bare Ir(111), MoF6 adsorbed, 1.02 nm² cell by r2SCAN+rVV10 (remark: the adsorbed molecule has a nearly broken bond) → shortest adsorbate–surface Mo–Ir distance (Mo of the adsorbate, Ir of the surface) 2.37 angstrom, shortest adsorbate–surface F–Ir distance (F of the adsorbate, Ir of the surface) 2.03 angstrom, maximum relative elongation of the molecule's Mo–F bonds on adsorption 21 %, net Bader charge on the adsorbed molecule -0.92 e